First-principles data

1. triclinic ordered Ge1.5Si2.5C3 in P1, no. 1, substitutional N on the C site (site 6 of 6), 1 in 12: DFT-r2SCAN unit cell dimension a 3.166 Å, lattice parameter b 5.687 Å, length of lattice vector c 10.08 Å, mean dopant-site bond length (CN = 4) 2.016 Å, relative change in volume per atom -0.028 %
2. cubic double perovskite Ba2YMoO6, substitutional Co on the Y site, 1 in 4: DFT-r2SCAN density of states within about 0.4 eV of the Fermi energy 0.213 states/eV per atom, net spin magnetization integrated over the cell 0.004 μB, highest spin moment of any atom 2.341 μB
3. hexagonal barium aluminum germanide BaAlGe in P63/mmc, no. 194, neutral interstitial Ba, 48-atom cell, from the pure elements: PET-OMAD-S (machine-learned potential) defect formation energy 1.97 eV
4. Ta3Mo3C4N2 in P2: optB88-vdW (remark: doubtful: it includes the strain energy of another functional's geometry) ΔH_mix relative to TaMoN2 (Pmm2) and TaMoC2 (Pmm2) -107.0 meV per atom
5. monoclinic calcium rhodium fluoride Ca2RhF8 (100) surface in C2/m, no. 12, 9.0 Å film: DFT-r2SCAN ionization potential (IP) 5.94 eV
6. tetragonal ZrTa2Al4 intermetallic in I4/mmm, no. 139: DFT-HSE06 density of states within about 0.2 eV of the Fermi energy 0.222 states/eV per atom
7. monoclinic potassium tin bromide K2SnBr4 in C2/m, no. 12: HSEsol theoretical VBM–CBM gap 3.03 eV
8. monoclinic iron tantalum oxide FeTa2O6 (010) surface in C2/m, no. 12, 3.8 Å film: r2SCAN+rVV10 electron affinity χ 3.61 eV
9. tetragonal ordered In0.2Al0.8P0.2Sb0.8 (100) surface in I-4, no. 82, 14.4 Å film: DFT-r2SCAN specific surface energy 1.02 J m-2
10. triclinic ordered Ru2Ta0.5Nb1.5C3 in P1, no. 1: DFT-PBEsol average volume per atom 11.7 Å³/atom
11. trigonal Pb6 S1 Te5 (10-10) surface in P-3m1, no. 164, 11.7 Å film: optPBE-vdW (remark: doubtful: it includes the strain energy of another functional's geometry) specific surface energy 0.46 J m-2
12. BaBi2O6 in P-31m, (10-11) surface, 14.8 Å film: DFT-PBEsol specific surface energy 0.66 J m-2
13. orthorhombic iron cobalt germanide FeCo3Ge in Cmcm, no. 63: DFT-r2SCAN ΔE_f -0.15 eV atom⁻¹
14. tetragonal RuRhCo intermetallic in I4mm, no. 107, (110) face, 9.3 Å film: HISS (remark: doubtful: it includes the strain energy of another functional's geometry) specific surface energy 1.88 J m-2
15. monoclinic As3 In5 S3 in Pm, no. 6, neutral S vacancy (2-fold site), 33-atom cell: DFT-r2SCAN theoretical largest energy gap near the Fermi level 0.431 eV, theoretical ε(lowest unoccupied) − ε(highest occupied) 0.431 eV
16. Mo3S2Se3Te in Cm: r2SCAN+D3(BJ) unit cell dimension a 17.08 Å, lattice parameter b 3.297 Å, length of lattice vector c 6.787 Å, ρ 6.478 g/cm^3, mean nearest-neighbor separation 2.478 Å, ∠(a, c) of the conventional cell 106.1 degrees